Q: What does HSE06 give for BeMgZn2S4 (space group P-42m, tetragonal) (remark: doubtful: it includes the strain energy of another functional's geometry)?
A: The E_mix (ref. BeZn3S4 and BeMg3S4, both P-43m) is 5.658 meV/atom.